Calculated properties

## KLa2FeO6 (R-3, rhombohedral)
r2SCAN+rVV10 results
energy of formation: -2.59 eV/atom

## KLiCdO2 (C2/m)
HISS results
calculated smallest direct gap: 3.351 eV

## Cd4BeTe5 (R3m), -1% uniaxial strain along [0001]
MACE-MPA-0 (machine-learned potential) results
energy relative to the unstrained cell: 0.621 meV/atom
uniaxial stress, positive in tension: -0.584 GPa

## Ca2MgN6C6O6 (R-3)
GGA-PBEsol results
static permittivity: 11.4

## TlPbGaBr6 (P3, trigonal)
GGA-PBEsol results
volume: 32.2 Å³/atom

## Zr2Ir3Cd2 (R-3m, rhombohedral)
r²SCAN results
remark: without LO-TO splitting
top optical phonon: 201 cm-1

## ZrNbGe (P4/nmm, tetragonal)
HSE results
calculated band gap: 0.00 eV

## Zn3PI3 (Pm, monoclinic)
DFT-LDA results
calculated smallest direct gap: 1.981 eV

## Hf3ZrC2N2 (P-6m2)
HSE results
energy of formation: -1.29 eV/atom

## Rb2CuAgZn2Se4 (C2/m, monoclinic)
HSE results
calculated band gap: 2.65 eV

## Au6LiAg (Cmmm, orthorhombic), +0.75% uniaxial strain along [010]
r²SCAN results
lowest optical phonon at the zone centre (negative if imaginary): 49.59 cm⁻¹

## MoRuCoSi3 (Pmm2, orthorhombic)
BEEF-vdW results
volume: 14.8 Å³/atom

## MgLa2HfO6 (R-3, rhombohedral)
r2SCAN+D3(BJ) results
remark: without LO-TO splitting
top optical phonon: 727 cm-1

## Cu3Ga3S3Te2Se (P31m, trigonal)
r2SCAN+D3(BJ) results
volume: 22.6 Å³/atom

## CsLi2Sb (Amm2, orthorhombic)
CAM-B3LYP results
calculated smallest direct gap: 3.464 eV

## MgNbCuNi (F-43m, cubic)
GGA-PBEsol results
elastic Debye temperature: 401.4 K

## Ag2NaTa3O9 (P-3m1, trigonal)
GGA-PBEsol results
calculated smallest direct gap: 2.211 eV

## CuPt7Ge2 (Cm, monoclinic)
HSE results
calculated band gap: 0.00 eV

## Ag3CuPd2Sn2 (Amm2, orthorhombic)
HSEsol results
calculated band gap: 0.00 eV

## In2B3As4Sb (Cm, monoclinic)
MACE-MPA-0 (machine-learned potential) results
shear modulus (Hill average): 17.94 GPa
Young's modulus (Hill average): 49.35 GPa
Poisson's ratio (Hill average): 0.375
Vickers hardness (empirical estimate): 2.710 GPa
longitudinal speed of sound in a polycrystal: 3.970 km/s
transverse speed of sound in a polycrystal: 1.776 km/s

## C15 TiCo2 (Fd-3m)
SevenNet-0 (machine-learned potential) results
lowest optical phonon at the zone centre (negative if imaginary): 75.13 cm⁻¹

## lithium zirconium chloride (R-3, rhombohedral)
HSE06+D3 results
density: 2.526 g/cm³
mean distance to the nearest neighbour: 2.487 Å
lattice constant a: 6.343 Å
lattice constant c: 17.99 Å
mean distance from the Li site to its 6 nearest neighbours: 2.561 Å
lab value: Li2ZrCl6 (phase not stated): density = 2.5 g/cm³ (298 K)

## In2Ga4AlP7 (Imm2, orthorhombic)
r2SCAN+rVV10 results
energy of formation: -0.48 eV/atom

## LaPtAu2 (I4/mmm, tetragonal)
vdW-DF-C09 results
remark: without LO-TO splitting
top optical phonon: 162 cm-1

## AlNiPt2 (P4/mmm, tetragonal)
HSE results
net moment: 0.30 μB/atom

## In2Al3PAs4 (I-4m2, tetragonal), at 2 GPa
r²SCAN results
static permittivity: 11.4

## Hf2IrCo3 (R-3m, rhombohedral)
PET-OMat-S (machine-learned potential) results
elastic constant C44: 88.30 GPa
Poisson's ratio (Hill average): 0.306
longitudinal speed of sound in a polycrystal: 4.637 km/s
transverse speed of sound in a polycrystal: 2.452 km/s
elastic Debye temperature: 335.6 K

## TiSi3C4 (Amm2, orthorhombic)
GGA-PBEsol results
shear modulus (Hill average): 113.4 GPa
Young's modulus (Hill average): 287.0 GPa
Poisson's ratio (Hill average): 0.265
longitudinal speed of sound in a polycrystal: 10.20 km/s
transverse speed of sound in a polycrystal: 5.766 km/s

## Y2CuIn (P4/mmm, tetragonal)
BEEF-vdW results
energy of formation: -0.37 eV/atom

## SrLu2S2H4 (I4/mmm, tetragonal), -0.5% uniaxial strain along [100]
DFT-LDA results
energy relative to the unstrained cell: 0.186 meV/atom
uniaxial stress, positive in tension: -0.760 GPa

## SrZrSb (I4/mmm, tetragonal)
HSE results
density of states within about 0.2 eV of the Fermi level: 0.682 states/eV per atom
shear modulus (Hill average): 31.10 GPa
Young's modulus (Hill average): 76.58 GPa
elastic constant C11: 88.37 GPa
elastic constant C12: 43.19 GPa
elastic constant C13: 28.59 GPa

## Ag2ZnSiSTe3 (Cm, monoclinic)
TM results
volume: 26.4 Å³/atom